Computed values

formula  space group  system  functional  remark  result
niobium tungsten vanadium carbide Nb₃WV₂C₆  Pm  zirconium on the niobium site (site 3 of 3), 1 out of 6  rMS-RPBEl  doubtful: it includes the strain energy of another functional's geometry  substitution energy -0.67 eV
hafnium zirconium nitride Hf₆Zr₂N  Fm3̄m  -  PBEsol  -  density of states within about 0.4 eV of the Fermi level 1.030 states/eV per atom